Formula; Space group; Case; Functional; Calculated band gap [eV]
InAlS3; R3c; -1.5% uniaxial strain along [0001]; r2SCAN; 2.3